1. CrAl12 [Im-3], (001) surface, 3.7 Å film: LDA (remark: doubtful: it includes the strain energy of another functional's geometry) surface energy 1.47 J/m^2